Computed values

Cs3F2Cl in P-3m1, (10-10) surface, 3.8 Å film | r²SCAN | calculated band gap 4.66 eV
V8AlGe2 in C2/m, #12, (110) facet, 7.9 Å slab | HISS | calculated band gap 0.00 eV
MgZnIn in P-6m2, #187 | mTASK | calculated band gap 0.00 eV
VZrCN in R-3m, #166, (11-20) facet, 7.7 Å slab | r²SCAN | calculated band gap 0.00 eV